Compound; Symmetry; System; measured; Method; Remark; Result
AlZrSiN; P63mc; on the lattice of AlTiSiN; -; SCAN+rVV10; doubtful: the average over energy may be far from the value at the Fermi level itself, and can even change the other way; electronic density of states near the Fermi level (within about 0.2 eV) 0.506 states/eV per atom
SnCr2MnO6; No. 146; -; -; PBEsol+SOC; -; net magnetization 0.1 μ_B/atom
Zn2Zr3La2; No. 160; -; -; hybrid DFT (HSE06); -; atomic volume 25 A^3/atom
Ba2NCl; No. 166; -; -; PET-OMat-S+D3(BJ) (machine-learned potential); -; atomic volume 28 A^3/atom
CuRu4Ta3; No. 47; -; -; MACE-MPA-0 (machine-learned potential); -; "Hill-averaged shear modulus GH 96.84 GPa; Hill-averaged Young's modulus 258.1 GPa; polycrystalline Poisson's ratio ν (Hill average) 0.333; vL (polycrystal) 5.281 km/s; transverse wave speed cT in a polycrystalline solid 2.645 km/s; Debye temperature from elastic constants 356.9 K"
Cu2AgIr; No. 25; -; -; DFT (PBEsol); -; atomic volume 14 A^3/atom
WP2; C2/m; -3% uniaxial strain along [100]; -; DFT (r2SCAN); -; "electronic density of states near the Fermi level (within about 0.2 eV) 0.259 states/eV per atom; elastic strain energy 17.36 meV/atom; axial stress under uniaxial loading (tensile positive) -12.88 GPa"
γ-Nb4N3; No. 139; -; NbN0.75 (alloy): resistivity 109 μΩ cm (300 K); DFT (r2SCAN); doubtful; bulk resistivity at room temperature 36 μΩ·cm
Ga3B2P3Sb2; No. 160; +1% isotropic strain within the (0001) plane; -; DFT (PBEsol); -; lowest zone-center optical phonon frequency (negative if imaginary) 37.72 1/cm
K2BeO2; I4/mmm; -; -; DFT (PBEsol); -; static εr 7
AlIn4PAs4; No. 160; -; -; AK13; -; directionally averaged hole effective mass (harmonic mean) 0.203 m_e
In2Cu2STe3; No. 5; -; -; DFT (LDA); -; formation enthalpy -0.3 eV atom⁻¹
GaAlIn2As2Sb2; No. 6; +1.5% isotropic strain within the (001) plane; -; QSGW; -; theoretical bandgap energy 0.7 eV
Ba2Pb2As2O; I4/mmm; on the lattice of Ba2Ca2As2O; -; MACE-MPA-0 (machine-learned potential); without LO-TO splitting; maximum zone-center phonon frequency (no LO-TO splitting) 198 1/cm
AlGaAsSb; Cc; -; -; HISS; -; theoretical bandgap energy 2.0 eV
HfAg2I6; No. 148; -; -; DFT (r2SCAN); doubtful: it includes the strain energy of another functional's geometry; formation enthalpy -0.9 eV atom⁻¹
Ni4Mn3Co; No. 123; +2.4% strain applied along the [110] axis; -; DFT (LDA); not the ground state; "electronic density of states near the Fermi level (within about 0.2 eV) 1.529 states/eV per atom; spin polarization ratio near the Fermi energy 1.64 %; largest single-site spin moment (m_max) 1.648 Bohr magnetons"
Cu3Rh; No. 25; -; -; revTPSS; -; theoretical bandgap energy 0.0 eV
ScYAs2O8; No. 119; -; -; DFT (r2SCAN); -; me* 0.57 m_e
VTaMo2C2; No. 8; -; -; AM05; doubtful: it includes the strain energy of another functional's geometry; formation enthalpy -0.3 eV atom⁻¹
Cd2ZnSeTe2; No. 156; -; -; PET-OMAD-S (machine-learned potential); -; "elastic constant C44 15.13 GPa; polycrystalline Poisson's ratio ν (Hill average) 0.335; vL (polycrystal) 3.417 km/s; transverse wave speed cT in a polycrystalline solid 1.703 km/s; Debye temperature from elastic constants 182.8 K"
SnPbS2; No. 166; -; -; HISS; -; theoretical min. direct gap 0.327 eV
Ca2CdCuGa6; C222; -; -; SCAN; -; theoretical bandgap energy 0.0 eV
TaZrP; No. 189; -; -; MACE-MPA-0 (machine-learned potential); -; "elastic constant C44 120.2 GPa; polycrystalline Poisson's ratio ν (Hill average) 0.289; vL (polycrystal) 5.770 km/s; transverse wave speed cT in a polycrystalline solid 3.141 km/s; Debye temperature from elastic constants 406.9 K"